DFT results

1. bare TiN(100) surface relative to an amorphous Si₃N₄ surface with NH₂ and NH densities of 4.3 and 4.3 nm⁻², initial uptake of ZrCl4 with no inhibitor, precursor supplied at 10 Pa: transition-state theory on rev-vdW-DF2//r2SCAN+rVV10 (no better than guessing on published processes) (remark: this method missed its lab check on sticking probabilities; first steps on ideal surfaces, not a film's selectivity; one patch of a glass that a learned potential made; the slab has a lower form; this approach missed its lab check on selectivity; uptake on Si3N4 may be too high; uptake on TiN(100) may be too high) log10 of the uptake rate on TiN(100) over that on Si₃N₄ at 150 °C 0.0, log10 of the uptake rate on TiN(100) over that on Si₃N₄ at 250 °C 0.0, log10 of the uptake rate on TiN(100) over that on Si₃N₄ at 350 °C 0.1